Computed values

r²SCAN predicts that Fe9Si3O16 (space group R3m) has a formation energy of -1.93 eV/atom.
r²SCAN predicts that Pr3Lu3CrSbTe (space group Pnnm) has a formation energy of -0.51 eV/atom.
r²SCAN predicts that LaGaTeO6 (space group P-31c) has a formation energy of -2.24 eV/atom.
r²SCAN+rVV10 predicts that AgP3 (space group I-42d) (no spin) has a formation energy of 0.09 eV/atom. Experiment gives AgP3 (phase not stated) a formation enthalpy of -16.6 kcal/mol (298 K).